At the r2SCAN+rVV10 level, the etch step (*O)2SiF2 + HF(g) + H2O(g) → (*O)SiF3 + *OH + H2O(g) (HF breaking the Si-O back bond, with H2O as the proton's relay) on amorphous SiO2 with a surface OH concentration of 4.1 × 10¹⁴ cm⁻² (Si site with initial d(Si–F) = 1.58, 1.58 Å and d(Si–O) = 1.59, 1.61 Å, 1.45 nm² supercell) (remark: this method missed its lab check on barriers; one patch of a glass that a learned potential made; one site of one small amorphous model; the reference surface relaxed to a lower form; the surface is metastable, as it has a lower form) shows a forward activation barrier starting from the adsorbed reactant of 0.62 eV, a transition state energy with respect to the separated reactants of -0.67 eV and a reverse barrier height referenced to an intermediate of 0.70 eV.
According to rev-vdW-DF2//r2SCAN+rVV10, the etch step (*Si)3SiH + H2O(g) → (*Si)3Si(OH) + H2(g) (H2O replacing H) on Si(111) with one H on each top Si atom (in-plane supercell area: 1.15 nm2) (remark: r2SCAN+rVV10 missed its lab check on barriers) has a forward activation barrier starting from the adsorbed reactant of 1.46 eV, a transition state energy with respect to the separated reactants of 1.36 eV, an energy barrier of the back reaction from the adsorbed products of 1.99 eV and an E_a,overall (largest rise from any state to a later one, incl. desorption) of 1.46 eV.